With MACE-MPA-0+D3(BJ) (machine-learned potential), we obtain for Cd5Se2Te3 in R3m a volume of 32.6 Å3/atom. With LDA, we obtain for TiPb in Cmcm a volume of 20.8 Å3/atom. With r2SCAN+D3(BJ)-ATM, we obtain for In5Ga2P5As2 in R3m (+1.5% biaxial strain in the (0001) plane) a volume of 25.2 Å3/atom. With SOGGA, we obtain for CsNaO2Cl in Cm a volume of 22.4 Å3/atom.